Simulation summary

At the scalar-relativistic r2SCAN level, the He–Rh pair (neutral atoms, isolated) (lowest state found, positive when the dipole vector (− to +) points toward Rh) shows a dipole moment (2.2 Å apart) of -1.21 D, a dipole moment (2.4 Å apart) of -0.91 D, a dipole moment (2.6 Å apart) of -0.66 D and a dipole moment (2.8 Å apart) of -0.47 D.
At the rev-vdW-DF2 level, gaseous RhC12F12H5N5, the monomer of Rh2(C5HF6N2)4(MeCN)2 (C5HF6N2 has SMILES FC(F)(F)c1cc(C(F)(F)F)[n-]n1) (from the crystal with space group P-1, 1 formula unit per primitive cell) shows a dipole moment of 8.22 D.
According to rev-vdW-DF2, gaseous Al2(NHtBu)2(NMe2)4 (from the crystal with space group P21/c, 2 formula units per primitive cell) has a dipole moment of 0.00 D and a mean Al-N bond length of 1.892 Å.
At the scalar-relativistic r2SCAN level, an isolated pair of neutral Te and Cs atoms (lowest electronic state found, positive if the Cs end is positive) shows a dipole moment (0.8 Å apart) of -0.33 D, a dipole moment (0.9 Å apart) of 0.81 D, a dipole moment (1 Å apart) of 1.26 D, a dipole moment (1.1 Å apart) of 1.99 D, a dipole moment (1.2 Å apart) of 2.56 D and a dipole moment (1.3 Å apart) of 2.71 D.
At the ωB97M-V without VV10//ωB97X-D3(BJ) level, gaseous GeMe3(CH2Ph) (name: (benzyl)trimethylgermane) shows a dipole moment of 0.65 D.
According to ωB97X-D3(BJ), gaseous Hf(CH3O)3Cp has a dipole moment of 1.52 D.
At the PBE0-D3(BJ) level, gaseous Co(vtms)(CO)2(NO) (vtms: vinyltrimethylsilane) shows a dipole moment of 2.21 D, a HOMO energy of -6.53 eV, a computed HOMO-LUMO gap of 4.82 eV, a zero-point energy of 471.9 kJ/mol, a standard entropy at 298 K of 568 J/(mol K) and a harmonic wavenumber of the strongest infrared band of 1884 cm-1.
According to ωB97M-V without VV10//ωB97X-D3(BJ), gaseous YCl3(NCMe) (name: (acetonitrile)trichloroyttrium) has a dipole moment of 10.13 D.